DFT results

* self-trapped holes (peroxide, charge state +2) in amorphous In-Ga-O (In:Ga = 1:1), within a few Å of an O atom contributing to the VBM, initially threefold coordinated by In (2.04, 2.10, 2.11 Å), electron chemical potential at the CBM, perfect film as reference: HISS (remark: a learned potential made the glass; not checked against measurements, and a related check on crystals missed; one site in one model) formation energy (charge +2) 4.29 eV
* pyridine adsorbed on aminated monoclinic HfO2(001), with 3.8 bridging NH2 and 3.8 bridging OH per nm², coverage 0.95 per nm², intact: ωB97M-V//r²SCAN+rVV10 (remark: not checked against measurements; the surface is metastable, as it has a lower form) adsorption energy (negative if bound) -0.93 eV
* Ru(0001), with a quarter layer of O in hcp hollows (2×2), C atom (bonded to 3 H and C; one of 3 alike) of intact adsorbed (2,4-dimethylpentadienyl)(ethylcyclopentadienyl)ruthenium, coverage 0.99 per nm²: r²SCAN on r²SCAN+rVV10 geometries Bader charge of C (ground state) 0.01 e, range of the initial-state C 1s shifts over the like atoms (highest less lowest) 0.44 eV
* Si0.75Ge0.25(001) 2×1, H-covered, strained to Si, −1.0%, reaction Si2H6(g) + H* → SiH3* + SiH4(g) (exchange with a surface group; the molecule's Si atom gives one of its own H atoms to the leaving group, and takes the surface's) at a surface Si atom, 2.36 nm² supercell: ωB97M-V//r²SCAN+rVV10 (remark: not checked against measurements; one random arrangement of the alloy) activation barrier (from the adsorbed state) 1.94 eV, transition-state energy (relative to the separated reactants) 1.44 eV, reverse barrier (from the adsorbed products) 1.98 eV, overall barrier (largest rise from any state to a later one, desorption included) 1.94 eV
* amorphous InGaZnO4 of low density (5.53 g/cm³), In atom (bonded to 5 O; 3.76 Å from the defect) at an O vacancy holding one H (charge -1; as H on metal; the missing O was bonded to 2 In and 1 Ga; nearest metals In at 1.4 Å, In at 2.1 Å, Ga at 2.7 Å, Ga at 3.2 Å and Zn at 3.2 Å): HSE06 on r²SCAN geometries (remark: such values missed their lab check, which had only other elements; a learned potential made the glass; it may ionize in a larger cell; metals trap two of the electrons, and in HSE06 such forms are almost never as stable as charge +1) quadrupole coupling C_Q of ¹¹⁵In -246 MHz
* SiH2N(C(CH3)(NCH(CH3)2))(CH(CH3)2)* → iPr-amd* + SiH2* on Co(0001), iPr-amd: N,N'-diisopropylacetamidinate: rev-vdW-DF2 (remark: the barrier may be far too high, as the path may not begin at the reactant's lowest pose; further bonds break past the saddle) N-Si distance in the transition state (breaking bond) 2.43 Å, magnitude of the transition state's imaginary frequency (rigid slab) 112 cm-1, net Bader charge on the adsorbate in the transition state -0.46 e, zero-point correction to the forward barrier -0.05 eV
* gas-phase reaction MoCl3(OiPr)2 → MoCl3(OiPr) + OiPr: r²SCAN-D4//PBE0-D3(BJ) (remark: not checked against measurements) bond dissociation enthalpy at 298 K 273.1 kJ/mol
* bare (100)-oriented silicon surface with asymmetric dimers in a primitive (2×2) pattern, C atom (bonded to 2 H, N and C; one of 2 alike) of intact adsorbed SiH3(NEt2), coverage = 0.85/nm2: r²SCAN on r²SCAN+rVV10 geometries (remark: at best metastable, as a reacted form is lower) Bader charge of C (ground state) 0.25 e, Bader charge of C (with the core hole, counting its charge) -0.77 e, adsorbate's gain of Bader electrons with the core hole (which overstates the charge transfer) 0.25, range of the initial-state C 1s shifts over the like atoms (highest less lowest) 0.09 eV
* freestanding (001)-oriented ZrO2 thin film 6 cation layers thick, cut from the ferroelectric orthorhombic Pca2_1 phase, c-axis polarization, 27 Å² cell, 3 H2O added to each surface, 1 H⁺ relocated from the positively poled to the negatively poled surface: r²SCAN+rVV10 (remark: not checked against measurements) surface energy (mean of both faces, relative to the crystal and free H2O at 0 K) -0.6 J/m2, energy relative to the bulk monoclinic (P21/c) phase and free H2O at 0 K -123.9 meV per cation, energy of the crystal that it was cut from relative to the bulk monoclinic (P21/c) phase 34.8 meV per cation
* bond-breaking step MoOCl4* → MoOCl3* + Cl* on hydrogen-precovered molybdenum (321), 10.8 H nm⁻², supercell area of 1.11 nm²: optB88-vdW//rev-vdW-DF2 (remark: the same calculation in rev-vdW-DF2 missed its lab check on clean surfaces' barriers) energy of the transition state relative to the gas-phase reactant -4.97 eV, energy of the transition state less that on the clean surface, both relative to the gas 1.74 eV
* an O vacancy in a stack of amorphous Al2O3 between W(110) electrodes with 6.2 more O per nm², 7.9 Å from the electrode's outer plane at interface 2, in the amorphous Al2O3, at a site bonded to 3 Al, 8.8×10¹³ per cm²: HSE06 hybrid DFT (remark: one site in one model; unstable Bader basins) number of Bader electrons that the electrode gains from the defect 1.12
* beta-Ga2O3 (C2/m), interstitial Ga, net spin 1 μB at charge +2 and 0 μB at charge +1: DD-r²SCAN (remark: one charge is never the lowest (negative U); such values missed their lab check) relaxation energy (charge +2, from the geometry of charge +1) 1.42 eV, Huang Rhys factor (charge +2, from the geometry of charge +1) 37, effective phonon energy (charge +2, along the +2/+1 configuration coordinate) 34 meV, relaxation energy (charge +1, from the geometry of charge +2) 1.09 eV, Huang Rhys factor (charge +1, from the geometry of charge +2) 26, effective phonon energy (charge +1, along the +2/+1 configuration coordinate) 36 meV
* gaseous Sb(SiMe3), name: (trimethylsilyl)antimony: ωB97M-V//ωB97X-D3(BJ) (remark: the singlet is spin-contaminated, so the true gap is probably about twice this) electronic energy of the singlet relative to the triplet 0.25 eV
* Pd grown pseudomorphically on Al(110), 3 monolayers: r²SCAN+rVV10 work function 4.80 eV, shortest distance from the first layer to substrate Al 2.47 Å, magnitude of the top layer's Hirshfeld spin moment per atom 0.00 μB, top layer's d-band centre relative to the Fermi level -1.55 eV
* Si–C bond cleavage in Si(NH2)3-CH2SiH3 (a cluster model of SiCN) by F⁻ in aqueous solution, 3 added explicit waters, c(etchant) = 1 mol/L, along the associative path: LC-ωPBE-D3(BJ)/SMD//B3LYP-D4 (remark: this method missed its lab check; the change with temperature is unreliable) log10 of the Eyring rate per bond in s⁻¹ (80 °C, 1 mol/L of etchant) -12.8
* rocksalt MgO with 4 Mg replaced by Ca in a supercell of 16 formula units, stress-free P1 structure, one SQS configuration, axes of the pseudocubic cell with a ≤ b ≤ c: DFT-LDA (remark: not checked against measurements; includes local shifts around the defects) mean polar displacement of Mg along a 0.000 Å, mean polar displacement of Mg along b 0.001 Å, mean polar displacement of Mg along c 0.000 Å, ionic polarization from formal charges 0.0 μC/cm²
* transition structure for the gas-phase addition of WF6 to the CH2SiH2CH2SiH2 ring to form W(CH2SiH2CH2SiH2F)F5, singlet path; second reactant: a molecular model of a carbosilane ring of two Si; surface modeled: a low-k organosilicate: ωB97X-D3(BJ) W-F distance (breaking bond) 2.03 Å, W-F Mayer bond order (breaking bond) 0.59, Si-C distance (breaking bond) 2.09 Å, Si-C Mayer bond order (breaking bond) 0.66, W-C distance (forming bond) 2.36 Å, W-C Mayer bond order (forming bond) 0.60
* bare bixbyite In2O3(111), Si atom (in C3H9Si; bonded to 3 C, and to O of the surface) of reacted SiMe3Cl (split into C3H9Si (on O) and Cl (on In)), coverage 0.56 per nm²: PBEsol ΔSCF on r²SCAN+rVV10 geometries (remark: not checked against measurements; other products may be lower) core-level Si 2p3/2 binding-energy shift (relative to Si bonded to 3 C and Cl in gaseous SiMe3Cl) -1.42 eV
* gaseous Ni(C2H4)(CO)2, name: dicarbonyl(ethylene)nickel: ωB97M-V//ωB97X-D3(BJ) change in the cation's energy on relaxing from the neutral's geometry -0.48 eV, change in the anion's energy on relaxing from the neutral's geometry -0.11 eV
* amorphous In-Ga-Zn-O (In:Ga:Zn = 3:1:2), H atom (neighbours Ga at 1.56 Å (which has 3 O), Zn at 2.13 Å (4 O); nearest O at 2.59 and 2.66 Å) at interstitial H (charge -1; as H on metal; nearest metals Ga at 1.6 Å, Zn at 2.1 Å, In at 3.1 Å, Zn at 3.2 Å and In at 3.3 Å): HSE06 on r²SCAN geometries (remark: such values missed their lab check, which had only other elements; a learned potential made the glass; usually not the lowest form at this charge; includes a lasting rearrangement of the glass) quadrupole coupling C_Q of ²H 0.072 MHz, field-gradient asymmetry η 0.16
* CH3CH(CH3)NC(CH2)NCH(CH3)CH3 on Si-terminated CoSi2(111): rev-vdW-DF2 (remark: this method missed its lab check) formation energy (against CH4(g), NH3(g) and H2(g)) 5.79 eV
* MoCl5 (P-1): rev-vdW-DF2 (remark: has imaginary modes; open d shells are described poorly without a U) highest phonon frequency, without LO-TO splitting 397 cm-1, zero-point energy 0.033 eV/atom, vibrational entropy at 298 K per mole of formula units 214.0 J/(mol K)
* amorphous SiO2 with 4.1 OH per 100 Å² of surface, MoCl5 adsorbed on a full inhibitor layer of methanesulfonic acid (bound by MeSO3H + OH* → CH3SO3* + H2O; 3.4 per nm²), surface cell area 1.45 nm²: transition-state theory on rev-vdW-DF2//r²SCAN+rVV10 (remark: not checked against measurements; one patch of a glass that a learned potential made; the slab has a lower form; with estimated vibrations) log10 of the rate constant of molecular desorption in s⁻¹ (250 °C) 12.3
* combined attack of HF and H3O⁺ on a SiF3-OSi(OH)3 cluster representing SiO2 with Si–O bond rupture in aqueous medium, associative route in 1 M pre-associated etchant with 3 extra explicit solvent waters: ωB97M-V/SMD//B3LYP-D4 (remark: this method missed its lab check) electronic energy of the third intermediate relative to the separated reactants (adduct) -68.1 kJ/mol, electronic energy of the fourth transition state relative to the separated reactants (Si-O breaks) -45.6 kJ/mol, electronic energy of the product complex relative to the separated reactants -52.4 kJ/mol
* gas-phase ligand exchange between SiHCl3 and Zn(C2H5)2 to form SiCl3CH2CH3 and ZnH(C2H5): PW6B95-D3(BJ) on a saddle from the learned potential OrbMol-v2 (remark: not checked against measurements; DFT didn't confirm this saddle) transition-state electronic energy relative to the separated reactants (singlet path) 267.8 kJ/mol
* Ti2PbC (P6_3/mmc), r2SCAN lattice parameters and atomic positions: LAK mean Fermi velocity 5.32 ×10⁵ m/s
* bare Cu(111), HfCl4 adsorbed on a full inhibitor layer of benzotriazole (bound by benzotriazole → C6H4N3* + ½ H2; 4.7 per nm²), less one molecule per cell,, 1.48 nm² cell: r²SCAN+rVV10 (remark: not checked against measurements; the inhibitors move aside, over an unknown barrier) molecular adsorption energy (negative if bound) -1.59 eV
* O-doped InP (F-43m, 6.1×10²⁰ cm⁻³, 3.12% of P sites substituted), periodically arranged neutral impurities, cell dimensions from r2SCAN+rVV10 for the undoped crystal, no spin-orbit interaction: TASK on r²SCAN geometries (remark: not checked against measurements; its carriers are neither clearly free nor bound) calculated mean energy of the minority-spin impurity band in the gap (above the valence band edge) 1.73 eV, calculated bottom of the minority-spin impurity band in the gap (above the valence band edge) 1.16 eV, calculated top of the minority-spin impurity band in the gap (above the valence band edge) 1.85 eV, filling of the minority-spin impurity band in the gap 4 %, share on O of the minority-spin impurity band in the gap 6 %, share on O's neighbors of the minority-spin impurity band in the gap 39 %
* the aqueous cleavage of the Si-Si bond of SiH2(SiH3)-SiH3 (a cluster model of silicon) by F⁻, 1 further explicit water, etchant at 1 mol/L, associative path: ωB97M-V/C-PCM//B3LYP-D4 (remark: this method missed its lab check; with so few waters the separated reactants lie too high, so the etchant seems too reactive) Gibbs energy of the fourth transition state relative to the separated reactants (H transfer, 25 °C) 45.9 kJ/mol, Gibbs energy of the product complex relative to the separated reactants (25 °C) -63.3 kJ/mol
* amorphous Ga-Zn oxide (Ga:Zn = 5:1), O atom (bonded to 2 Ga and 1 Zn; 3.93 Å from the defect) at an O vacancy (charge +2; the missing O was bonded to 3 Ga and 1 Zn; nearest metals Ga at 2.1 Å, Ga at 2.3 Å, Ga at 2.8 Å, Zn at 2.9 Å and Ga at 3.1 Å): HSE06 on r²SCAN geometries (remark: such values missed their lab check; a learned potential made the glass; includes a lasting rearrangement of the glass) quadrupole coupling C_Q of ¹⁷O 5.66 MHz
* [Ta(O2)(OH)4(H2O)]⁻ = [Ta(O2)(OH)5]²⁻ + H⁺ (aqueous), ligand, in any protonation state: peroxide: ωB97M-V/SMD//B3LYP-D4 with no outer waters and a literature proton hydration energy (remark: this method missed its lab check; the method's mean absolute error on like measurements is 4.1 log units) pKa at 25 °C 7.9, standard Gibbs energy of reaction at 25 °C 44.9 kJ/mol
* gas-phase dissociative ionization e⁻ + SnMe2F2 → SnMeF2 + CH3⁺ + 2 e⁻: CCSD(T)//ωB97X-D3(BJ) (remark: not checked against measurements) thermochemical threshold energy at 0 K 12.80 eV